{"compound": "L21 Cu2InZr", "method": "r2SCAN+rVV10", "mass density [g/cm³]": 8.60, "energy above the convex hull of competing phases [meV atom⁻¹]": -31, "atomisation energy per atom [eV per atom]": 4.51, "electronic density of states at the Fermi level N(E_F) [per eV per atom]": 0.31}
{"compound": "Hg3MoO6", "space_group": "R-3", "method": "r2SCAN+U", "mass density [g/cm³]": 8.48}
{"compound": "PdBe2", "space_group": "R-3m", "method": "r2SCAN", "mass density [g/cm³]": 6.90, "energy above the convex hull of competing phases [meV atom⁻¹]": 39, "atomisation energy per atom [eV per atom]": 4.31, "electronic density of states at the Fermi level N(E_F) [per eV per atom]": 0.30}
{"compound": "GeH2P2Si", "space_group": "Cm", "method": "r2SCAN", "mass density [g/cm³]": 2.60, "energy above the convex hull of competing phases [meV atom⁻¹]": 34, "atomisation energy per atom [eV per atom]": 3.38}
{"compound": "Cu4HfLu3Sn4", "space_group": "P-43m", "method": "r2SCAN", "mass density [g/cm³]": 9.57, "energy above the convex hull of competing phases [meV atom⁻¹]": 7, "atomisation energy per atom [eV per atom]": 4.53, "electronic density of states at the Fermi level N(E_F) [per eV per atom]": 0.21}
{"compound": "RaTe3", "space_group": "P-421m", "method": "r2SCAN+rVV10", "mass density [g/cm³]": 6.83, "energy above the convex hull of competing phases [meV atom⁻¹]": -31, "atomisation energy per atom [eV per atom]": 3.32}
{"compound": "Ag5KO9Si3", "space_group": "P212121", "method": "r2SCAN", "mass density [g/cm³]": 5.16, "energy above the convex hull of competing phases [meV atom⁻¹]": 52, "atomisation energy per atom [eV per atom]": 4.75}
{"compound": "dolomite-type B2BaO6Ti", "method": "r2SCAN", "mass density [g/cm³]": 4.18, "energy above the convex hull of competing phases [meV atom⁻¹]": -8, "atomisation energy per atom [eV per atom]": 6.67}